Compound	Symmetry	Case	Theory	Result	experiment
BaYO(BO3)	P-6	-	r2SCAN	ρ 4.92 g/cm³; energy relative to competing phases 49 meV per atom; atomization energy per atom 6.67 eV/atom	-
LuB2C	Pbam	-	r2SCAN	ρ 8.59 g/cm³; energy relative to competing phases -27 meV per atom; atomization energy per atom 6.71 eV/atom; electronic DOS g(EF) 0.18 per eV per atom	-
TiVGe	P4/nmm	-	r2SCAN	ρ 6.35 g/cm³; atomization energy per atom 5.04 eV/atom; electronic DOS g(EF) 0.56 per eV per atom	-
Cs4CuO4	P-421c	-	r2SCAN	ρ 4.75 g/cm³; energy relative to competing phases 130 meV per atom; atomization energy per atom 3.02 eV/atom	-
ScMgPt2	Fm-3m	-	r2SCAN	ρ 11.45 g/cm³; energy relative to competing phases 13 meV per atom; atomization energy per atom 5.40 eV/atom; electronic DOS g(EF) 0.48 per eV per atom	-
MnFeSi	Pnma	NM calculation	r2SCAN	ρ 7.05 g/cm³; atomization energy per atom 4.06 eV/atom; electronic DOS g(EF) 1.51 per eV per atom	-
MgMnO2	C2/c	-	PBE+U	ρ 4.37 g/cm³	-
TlSiI3	Pna21	-	r²SCAN+rVV10	ρ 5.46 g/cm³; energy relative to competing phases 170 meV per atom; atomization energy per atom 2.64 eV/atom	-
AgI2	P-3m1	-	r²SCAN+rVV10	ρ 6.37 g/cm³; energy relative to competing phases 66 meV per atom; atomization energy per atom 2.14 eV/atom; electronic DOS g(EF) 1.41 per eV per atom	-
Tl2HfBr6	P21/c	NM calculation	PBE	ρ 5.29 g/cm³; atomization energy per atom 3.31 eV/atom	-
SnGeTe2	R3m	-	r²SCAN+rVV10	ρ 6.28 g/cm³; energy relative to competing phases 28 meV per atom; atomization energy per atom 3.28 eV/atom	-
Sr2Sb2O2Se3	C2/m	-	r2SCAN	ρ 5.30 g/cm³; energy relative to competing phases -18 meV per atom; atomization energy per atom 4.11 eV/atom	-
KCr3Te3	P63/m	-	PBE	ρ 5.44 g/cm³; energy relative to competing phases -10 meV per atom; atomization energy per atom 3.31 eV/atom; electronic DOS g(EF) 0.24 per eV per atom	-
ThRh2Si2	I4/mmm	-	r2SCAN	ρ 9.62 g/cm³; energy relative to competing phases -66 meV per atom; atomization energy per atom 6.37 eV/atom; electronic DOS g(EF) 0.54 per eV per atom	-
S2Br2	Aea2	-	r²SCAN+D4	ρ 2.97 g/cm³; energy relative to competing phases 16 meV per atom	-
KSc2SbSe2	P-3m1	-	r2SCAN	ρ 4.33 g/cm³; atomization energy per atom 4.37 eV/atom	-
Ra2HgGe	Fm-3m	-	r²SCAN+rVV10	ρ 8.30 g/cm³; energy relative to competing phases 11 meV per atom; atomization energy per atom 2.58 eV/atom	-
CuBe4Al	F-43m	-	r2SCAN	ρ 3.70 g/cm³; energy relative to competing phases 6 meV per atom; atomization energy per atom 3.87 eV/atom; electronic DOS g(EF) 0.12 per eV per atom	-
AuCu3-type YIn3	Pm-3m	-	r2SCAN	ρ 7.33 g/cm³; energy relative to competing phases -96 meV per atom; atomization energy per atom 3.36 eV/atom; electronic DOS g(EF) 0.49 per eV per atom	-
TlFe(PO4)2	C2/m	-	r²SCAN+U	ρ 5.19 g/cm³; energy relative to competing phases -9 meV per atom	-
Ac2NiPdO6	P21/c	-	r²SCAN+rVV10	ρ 9.46 g/cm³; energy relative to competing phases -26 meV per atom; atomization energy per atom 5.83 eV/atom	-
Mg2SnVO6	P1	-	r²SCAN+U	ρ 4.89 g/cm³; energy relative to competing phases 42 meV per atom	-
Cu2SiTe3	Cc	-	r²SCAN+rVV10	ρ 5.82 g/cm³; energy relative to competing phases 18 meV per atom; atomization energy per atom 3.52 eV/atom	Cu2SiTe3 (cubic or tetragonal): density 5.47 g/cm³ (300 K)
Fe3Pd	Pm-3n	-	PBE	ρ 8.66 g/cm³; energy relative to competing phases 103 meV per atom; atomization energy per atom 4.54 eV/atom; electronic DOS g(EF) 1.03 per eV per atom	-